Calculated properties

Crystal	Symmetry	Case	Theory	Remark	Result
amorphous form of Ga2O3	-	Ga atom (neighbours O at 1.87, 1.87 and 1.87 Å; H at 1.64 Å; nearest metal Ga at 3.09 Å; 1.64 Å from the defect) at an O vacancy holding one H (charge 0; as H on metal; the missing O was bonded to 3 Ga; nearest metals Ga at 1.8 Å, Ga at 2.2 Å, Ga at 2.2 Å, Ga at 3.0 Å and Ga at 3.2 Å)	DFT-r2SCAN	a learned potential made the glass; this form is never the stable one in HSE06	s-channel spin population in the atom's projector augmented-wave sphere 0.064 electrons; p spin population ρ_p inside the atom's PAW sphere 0.051 electrons; on-site d spin population (PAW sphere) 0.004 electrons
dissociation of SiFCl2Br⁻ into SiCl2Br⁻ and F in the gas phase	-	-	ωB97M-V//ωB97X-D3(BJ)	not checked against measurements	reaction energy for dissociation at 0 K 4.26 eV
reduced-density amorphous InGaZnO4 (ρ = 5.24 g cm⁻³)	-	O atom (neighbours Ga at 1.85 Å (which has 4 O), Ga at 1.99 Å (5 O), In at 2.23 Å (6 O), In at 2.47 Å (5 O); 3.33 Å from the defect) at an O vacancy (charge +2; the missing O was bonded to 2 Ga and 1 Zn; nearest metals Zn at 2.3 Å, Ga at 2.5 Å, Ga at 2.7 Å, In at 3.3 Å and Ga at 3.8 Å)	DFT-r2SCAN	not checked against measurements; a learned potential made the glass; includes a lasting rearrangement of the glass; without the cell's charged background, about 0.2 eV higher per unit of positive charge; with the core hole its sign may differ	O 1s XPS binding energy shift (initial-state approximation) referenced to the mean of all O sites in the defect-free film -0.08 eV; initial-state ΔBE(O 1s) vs. the same atom without the defect -0.70 eV
Si	Fd-3m	in compression along [111], other stresses relaxed	DFT-r2SCAN	-	ΔV/V_0 at a compressive strain of 12% -7.6 %; ΔV/V_0 at a compressive strain of 14% -8.9 %; ΔV/V_0 at a compressive strain of 16% -10.3 %; ΔV/V_0 at a compressive strain of 18% -11.6 %; ΔV/V_0 at a compressive strain of 19.4% -12.4 %; ΔV/V_0 at a compressive strain of 20% -12.8 %
planar-constrained hexagonal h-GaN with 16.7% of the cations replaced by Be and 16.7% by Sn	-	stress-free, one quasi-random Ga32Be8Sn8N48 cell	DFT-r2SCAN	not checked against measurements	a lattice parameter 3.270 Å; unit-cell dimension along the c axis 4.933 Å
Al-substituting Mo at the [001] symmetric tilt Σ5 (310) grain boundary in CsCl-type RhAl	-	one solute atom per 0.84 nm²	RPBE	not checked against measurements	lowest segregation energy, referenced to a substitutional site in bulk RhAl (negative values favour segregation) -1.19 eV
surface decomposition of SiHCH2CHCH2* to SiCH2CHCH2* + H* on the Si termination of NiSi2(111)	-	-	optB88-vdW//rev-vdW-DF2	the same calculation in rev-vdW-DF2 missed its lab check	forward barrier E_a,fwd, referenced to the adsorbed reactant 0.77 eV
O-covered Mo(110) (0.50 ML, threefold sites, 2×1)	-	C atom (bonded to 3 H and C) of intact adsorbed HexSH, coverage 0.89 per nm²	r²SCAN+rVV10	at best metastable, as a reacted form is lower	shortest C–H bond length 1.09 Å; longest C-H bond distance 1.10 Å; bond distance R(C–C) 1.52 Å; height along the surface normal, measured from the adsorbate-free slab's topmost heavy atom 2.5 Å
gas-phase ion-pair formation e⁻ + AsH2(OSiMe3) → AsH2⁻ + OSiMe3⁺ (rearranged) + e⁻	-	-	ωB97M-V//ωB97X-D3(BJ)	not checked against measurements	thermodynamic threshold energy at 0 K 8.16 eV
Al-doped Σ13 (320)[001] symmetric tilt GB in fcc Cu	-	1.45 solute atoms per nm²	DFT-r2SCAN	this method missed its lab check	energy change on moving the solute from its most stable bulk Cu site to the most stable segregation site (negative if bound) -0.21 eV
gas-phase dissociative electron attachment e⁻ + Ru(allyl)2(CO)2 → Ru(allyl)(CO)2⁻ + allyl	-	-	B2GP-PLYP-D3(BJ)//ωB97X-D3(BJ)	not checked against measurements	thermodynamic threshold energy at 0 K 0.50 eV
hydroxylated (-111) surface of monoclinic ZrO2, with 4.5 bridging OH groups per nm²	-	bis(acetylacetonato)dioxomolybdenum adsorbed, 1.33 nm² cell	rev-vdW-DF2//r²SCAN+rVV10	not checked against measurements; includes a rearrangement of the surface	molecular adsorption energy, E(surface + molecule) − E(surface) − E(molecule) -1.69 eV
gas-phase reaction WF6 + cyclo[CH2SiH2CH2SiH2] → W(CH2SiH2CH2SiH2F)F5	-	second reactant: a molecular model of a carbosilane ring of two Si; surface modeled: a low-k organosilicate	ωB97X-D3(BJ)	-	ΔS‡ (298 K, 1 bar, singlet path, vs. separated reactants) -173.1 J/(mol K); ZPVE term in the enthalpy barrier for the singlet channel with respect to infinitely separated reactants 8.8 kJ mol⁻¹
an isolated pair of neutral Sc and Te atoms	-	lowest electronic state found, spin-unrestricted	scalar-relativistic r²SCAN	-	⟨S²⟩ value at R = 2 Å 0.76; ⟨S²⟩ value at R = 2.2 Å 0.76
oxygen-vacancy–nitrogen complex near the interface of an amorphous SiO2 film on amorphous InGaZnO4	-	3.3 Å into the amorphous InGaZnO4 from interface 1	DFT-HSE06	one site in one model	spin-only total magnetic moment of the supercell, charge state +2 1 Bohr magnetons; distance from the N atom to its nearest bonded neighbor, O, in the +2 charge state 1.343 Å; IAO-based partial atomic charge on N at total charge +2 -0.28 e; Hirshfeld spin on the main spin-bearing atom, N, q = +2 0.65 Bohr magnetons
ZnO	-	Ga_Zn center, charge +1, no free-carrier scattering, 1e20 defects/cm³, averaged over directions	HSE06 (partly with r²SCAN force constants) + T-matrix and Boltzmann transport	the same calculation in r2SCAN missed its lab check on dopants that give free carriers; the defect's scattering is probably a little low	κ_L reduction at 300 K 7.6 %; additional thermal resistivity at 300 K 1.5 m K/kW
gaseous Ta(NMe2)⁻	-	quartet, anion of: (dimethylamido)tantalum	PBE0-D3(BJ)//ωB97X-D3(BJ)	the doublet is spin-contaminated, so the true gap may differ much	change in electronic energy from quartet to doublet 0.53 eV
surface decomposition of Ti(CH3)Cl2* to Ti(CH3)Cl* + Cl* on the Al termination of Al3Ti(110)	-	-	r²SCAN+rVV10//rev-vdW-DF2	the same calculation in rev-vdW-DF2 missed its lab check; may include the slab's own magnetism; no saddle was found on the path; the top lies below the separated reactants or products	barrier along the proposed path, relative to the adsorbed reactant 0.41 eV
gas-phase reaction CH3CHNH → CH3CN + H2	-	-	rev-vdW-DF2//PBE0-D3(BJ)	the same calculation in ωB97M-V missed its lab check on main-group barriers	transition-state enthalpy relative to reactants at 298 K, one step 352.6 kJ mol⁻¹
α-cristobalite SiO2(101) with 4.9 Si-H per nm²	-	recoil ejection of SiH from the surface, kick along the outward normal to the group SiH as a whole, which has 3 Si-O bonds to the surface and whose Si lies 1.35 Å below the highest atom, 1.63 nm² cell at 0 K, one trajectory after a recoil of 23.13 eV	r²SCAN molecular dynamics	-	strongest force attracting the SiH species back towards the surface 12.34 eV/Å; SiH rise at max. force 1.02 Å; θ of ejected SiH (from the normal, on clearing the surface) 41 °; translational kinetic energy of SiH parallel to the surface at the moment of escape 1.00 eV; internal (rotational + vibrational) kinetic energy of the ejected SiH as it comes clear 0.73 eV; E_k(slab) when the SiH gets clear of the surface 2.05 eV
amorphous HfO2 with a surface OH density of 6.7 nm⁻²	-	Cl atom (bonded to Hf of the surface) of reacted SiCl4 (split into Cl3Si (on O) and Cl (on Hf)), coverage 0.84 per nm²	HSE06 ΔSCF on r²SCAN+rVV10 geometries	its lab check passed, but had no case like this; one small patch, and a learned potential made the glass; other products may be lower	Cl 2p3/2 BE (vs. E_vac of the adsorbate-free surface, one-point calibration to experiment) 202.20 eV
beta-Si3N4	-	B_N center, on the 2c site with 3 Si neighbours at a mean 1.73 Å	DD-RSH-CAM	-	double donor level (+/2+) above E_v 0.89 eV; double donor level (+/2+) below E_c 6.00 eV; donor level (0/+) above E_v 1.44 eV; donor level (0/+) below E_c 5.45 eV; acceptor level (-/0) above E_v 4.33 eV; acceptor level (-/0) below E_c 2.55 eV
gaseous Sn(tBu)(NMe2)3⁺	-	doublet, cation of: (tert-butyl)tris(dimethylamido)tin	ωB97X-D3(BJ)	-	Hirshfeld charge q(Sn) 0.65 e; net charge on the tert-butyl ligand from Hirshfeld population analysis 0.10 e; minimum Hirshfeld fragment charge q(NMe₂) of one dimethylamido ligand -0.07 e; most positive Hirshfeld partial charge on a single N(CH3)2 ligand 0.40 e; Hirshfeld spin population on the Sn atom 0.02; Hirshfeld spin population on the tert-butyl ligand 0.01
freestanding Hf0.5Zr0.5O2 membrane with (001) faces and 12 cation layers, derived from the polar oIII polymorph (Pca2_1)	-	polar axis c, Hf and Zr in alternate planes, with 2 H2O taken up on each face and 1 × (H⁺ taken off on the positive face and H⁺ added on the negative face) per 26 Å² cell	r²SCAN+rVV10	not checked against measurements	bulk-normalized polar displacement at the slab center (component along the bulk polarization) 108 %; in-plane polar displacement of cations relative to anions at the film centre (magnitude) 0.002 Å; cation off-centering with respect to the anion sublattice in the middle of the film, toward the positive face 0.313 Å